First-principles data

Au2Ag8InSn (Cm, monoclinic) / PET-OMat-S (machine-learned potential) / VRH shear modulus G 19.74 GPa / isotropic Young's modulus in the Voigt–Reuss–Hill (VRH) scheme 54.70 GPa / maximum phonon frequency at Γ (simulation cell) 162.3 cm⁻¹ / excess enthalpy over a mechanical mixture of Amm2 AuAg4Sn and Amm2 AuAg4In 1.776 meV/atom / Poisson's ratio ν_H in the Hill approximation 0.385 / polycrystalline longitudinal elastic wave velocity v_l 3.114 km/s
Zn6S2SeTe3 (P3m1, trigonal) / PBEsol / VRH shear modulus G 26.94 GPa / isotropic Young's modulus in the Voigt–Reuss–Hill (VRH) scheme 70.10 GPa / C11 99.69 GPa / C12 39.04 GPa / C13 34.81 GPa